Calculated properties

When a neutral H vacancy (site 1 of 2) in AgH2SO5 (P-1) (36-atom cell) is calculated with DFT-LDA, the total magnetization of the cell is 0.999 Bohr magnetons and the maximum local spin moment is 0.389 Bohr magnetons.

We ran r2SCAN meta-GGA on a neutral Cr vacancy in CrRh2Sn (I4/mmm) (32-atom cell) (remark: doubtful: the average over energy may be far from the value at the Fermi level itself, and can even change the other way) and found that its electronic density of states near the Fermi level (within about 0.4 eV) is 0.553 states/eV per atom.

We ran r²SCAN+SOC on the (110) surface of Pt2Pd3Cu (P4/mmm) (7.8 Å film) and found that its work function is 5.18 eV.

When BiO$_3$Sr (R-3) is calculated with HSE06 hybrid DFT, the heat of formation is -1.77 eV/atom.

When BiCsF$_6$Hg (P312) is calculated with PET-MAD-S 1.6 (machine-learned potential), the lowest Γ-point phonon frequency excluding acoustic modes (imaginary reported as negative) is -26.75 1/cm.

We ran BLYP on Ba$_2$Pb$_3$SnTe$_6$ (Cm) (remark: doubtful: it includes the strain energy of another functional's geometry) and found that its heat of formation is -0.94 eV/atom.

When AgCuIn$_2$S$_2$Te$_2$ (Fmm2) is calculated with N12, the computed E$_{gap}$ is 0.00 eV.

When a (100) slab of Ge$_2$TaZr$_2$ (P4/mbm) (6.9 Å film) is calculated with r²SCAN+SOC, the work function is 3.77 eV.

We ran r2SCAN meta-GGA on a La-for-Sr substitution (LaSr) (14-fold site) in Al$_6$Sr$_5$ (P-6m2) (1 in 20) and found that its lattice parameter a is 5.837 angstrom, its unit cell dimension c is 10.75 angstrom, its average distance from the dopant site to its 14 nearest neighbors is 3.461 angstrom and its volume change per atom is -0.611 %.

When a (110) slab of AlAs$_3$In$_2$ (C222$_1$) (16.9 Å film) is calculated with WC, the electron affinity (EA) is 3.74 eV.

We ran DFT (PBEsol) on a (010)-oriented film of Ru$_2$V$_3$W (about 13 Å thick ({110} on the underlying cubic axes)) and found that its work function is 4.86 eV.

When Al$_4$Au$_8$Ca$_3$Sr (Imm2) is calculated with DFT-LDA (remark: doubtful: it includes the strain energy of another functional's geometry), the ΔE$_{mix}$ vs. P63/mmc CaAu$_2$Al and P63/mmc SrAu$_2$Al is 16.63 meV per atom.

We ran r²SCAN+rVV10 on the (100) surface of LaNiCuSi2 (P4/nmm) (4.1 Å film) and found that its work function is 2.89 eV.

We ran HISS on a (10-10) slab of LuPtSn (P-62m) (6.4 Å film) and found that its computed E$_{gap}$ is 0.00 eV.

We ran DFT (PBEsol) on Br$_3$IK$_2$Te (Fmm2) and found that its orientationally averaged electronic relative permittivity ε$_r$,∞ is 3.971 and its direction-averaged n(0) is 1.993.

We ran HSEsol on Cu$_2$NiPd (R-3m) and found that its net spin moment is 0.30 μB/atom.

When an Ir-for-Nb substitution (IrNb) (site 2 of 2) in niobium(IV) selenide (P6$_3$/mmc) (1 in 12) is calculated with r²SCAN+D3(BJ) (remark: doubtful), the ΔE$_{sub}$ is 2.23 eV.

When a (100) slab of GaInO$_6$W (P-42$_1$m) (9.4 Å film) is calculated with DFT (PBEsol), the computed E$_{gap}$ is 1.68 eV.

We ran HSE06 hybrid DFT on BiBrMgS$_2$ (C2/m) and found that its heat of formation is -1.03 eV/atom.

When a (11-20) slab of Cu$_2$Nb (P6/mmm) (4.2 Å film) is calculated with HSE06 hybrid DFT, the computed E$_{gap}$ is 0.00 eV.

When Pd5PbSb (P4/mmm) is calculated with DFT-LDA, the electronic density of states near the Fermi level (within about 0.4 eV) is 0.413 states/eV per atom.

We ran HSE06 hybrid DFT on a Si-for-Ga substitution (SiGa) in Al$_5$As$_2$GaSb$_4$ (P3m1) (1 in 4) and found that its computed widest DOS gap near the Fermi level E$_F$ is 0.720 eV and its computed HOMO-LUMO energy gap ΔE$_{HL}$ is 0.000 eV.

We ran rMS-RPBEl on GaPSr (Pnma) and found that its computed E$_{gap}$ is 0.00 eV.

We ran r²SCAN+rVV10+SOC on a Mg-for-Hf substitution (MgHf) in HfNi$_2$Si$_2$ (I4/mmm) (1 in 5) and found that its electronic density of states near the Fermi level (within about 0.4 eV) is 0.521 states/eV per atom.